First-principles data

Crystal & Symmetry & System & Method & Remark & Result \\
\hline
β-BaZn$_{2}$As$_{2}$ & - & (101) surface, film thickness 11.7 Å & r2SCAN & - & calculated direct gap E$_{g}$,dir 0.802 eV \\
CdAs2O6 & P-31m & (11-20) surface, 4.9 Å film & PET-MAD-S 1.6 (machine-learned potential) & - & surface energy σ 0.87 J m⁻² \\
Na$_{2}$Li$_{2}$SeS$_{3}$ & P3m1 & - & PBE & - & directional harmonic mean hole mass ⟨1/m$_{h}$*⟩⁻¹ 1.421 m_e \\
W$_{3}$Se$_{5}$S & - & Br dopant on a Se site (site 2 of 3) in a sheet, 1-in-20 replacement & PBEsol & - & unit cell dimension a 5.614 angstrom; distance between the outermost atomic planes 3.546 angstrom; mean distance between the dopant and its 3 nearest neighbours 2.619 angstrom; relative variation of the area per atom -0.422 % \\
Rb2SnF6 & P-3 & neutral F vacancy, 27-atom cell & PBE+D3 & - & total magnetic moment per cell 1 Bohr magnetons; maximum site-projected spin moment 0.401 Bohr magnetons \\
InSb (indium(III) antimonide) & Pa$\bar{3}$ & (001) surface, film thickness 11.9 Å & r2SCAN & - & surface energy σ 0.36 J m⁻² \\
B$_{3}$N$_{2}$P & P3m1 & S dopant on a N site (site 2 of 2), 1-in-8 replacement & PBEsol & - & DOS within ~0.4 eV of E$_{F}$ 0.092 states/eV per atom \\
ZnGeCS & I212121 & Sb substituting for S, 1 in 8 & SevenNet-l3i5 (machine-learned potential) & - & substitution energy E$_{sub}$ 2.07 eV \\
Cd$_{2}$SSe & R3m & (11$\bar{2}$0) surface, film thickness 8.6 Å & PBE & - & avg. NN distance r$_{NN}$ 2.538 angstrom; z$_{max}$ − z$_{min}$ of the slab's atomic positions 7.041 angstrom; minimum nearest-neighbour distance 2.490 angstrom \\
TaAl & R-3m & (11-20) surface, 8.8 Å film & r2SCAN & - & DOS within ~0.2 eV of E$_{F}$ 0.637 states/eV per atom \\
SnPtS2TeSe & Pm & - & PBE+D3(BJ) & - & density 7.276 g/cc; avg. NN distance r$_{NN}$ 2.595 angstrom; avg. distance from Se to its 3 NNs 2.601 angstrom; avg. distance from Te to its 3 NNs 2.752 angstrom \\
CrMnP$_{2}$S$_{6}$ & C2 & two-dimensional (2D) nanosheet, 1-layer & rev-vdW-DF2 & - & DOS within ~0.2 eV of E$_{F}$ 0.224 states/eV per atom; spin polarization around the Fermi energy -94.72 %; maximum site-projected spin moment 3.940 Bohr magnetons \\
TaVC$_{2}$ & R$\bar{3}$m & (10$\bar{1}$0) surface, film thickness 5.3 Å & r2SCAN & - & DOS within ~0.2 eV of E$_{F}$ 0.368 states/eV per atom \\
Sr$_{2}$Pb$_{2}$ZrSnTi$_{2}$O$_{12}$ & I4mm & - & PBEsol & doubtful: the cell and its end members may not have kept one structure & ΔH$_{mix}$ relative to SrPbZrTiO$_{6}$ (P4mm) and SrPbSnTiO$_{6}$ (P4mm) -5.572 meV per atom \\
rutile GeO2 & P42/mnm & Cl substituting for O, 1 in 16 & SevenNet-l3i5 (machine-learned potential) & - & substitution energy E$_{sub}$ 3.72 eV \\
KMg$_{3}$ZnAsO$_{3}$ & Amm2 & - & PBE & doubtful & directional harmonic mean hole mass ⟨1/m$_{h}$*⟩⁻¹ 0.608 m_e \\